Calculated properties

LAK on r2SCAN geometries predicts that an O atom (bonded to 1 In, 1 Ga and 2 Zn; 2.79 Å from the defect) at interstitial H (charge +1; as a hydroxyl; nearest metals Zn at 2.3 Å, In at 2.5 Å, Zn at 2.8 Å, In at 2.9 Å and Zn at 3.1 Å) in a-InGaZnO4 cooled at a rate of 270 × 10¹² K/s (remark: such values missed their lab check; a learned potential made the glass) has a ¹⁷O quadrupolar coupling constant C_Q of 2.25 MHz.